At the PW91 level, SrBaZr2O6 (Pmm2) (remark: doubtful: it includes the strain energy of another functional's geometry) shows a formation energy of -3.4 eV per atom.

At the r²SCAN level, Al2LuO6Y (P21/c) shows a formation energy of -3.4 eV per atom.

According to PBE, Al3LaPd2 (P6/mmm) has a formation energy of -0.8 eV per atom.

At the PBE+D3(BJ) level, SnZrSSe3 (P3m1) shows a formation energy of -0.9 eV per atom.